DFT results

- orthorhombic zirconium molybdate phosphate (Pbcn, orthorhombic): r²SCAN average on-site force constant of Zr 389 N/m, average on-site force constant of Mo 997 N/m, average on-site force constant of P 1009 N/m, average on-site force constant of O 323 N/m
- orthorhombic CsVOF₃ (Pbam, orthorhombic): r2SCAN+U rms vibrational amplitude of cesium along a single axis at T = 0 K 0.048 Å, rms vibrational amplitude of vanadium along a single axis at T = 0 K 0.043 Å, rms vibrational amplitude of oxygen along a single axis at T = 0 K 0.075 Å, rms vibrational amplitude of fluorine along a single axis at T = 0 K 0.068 Å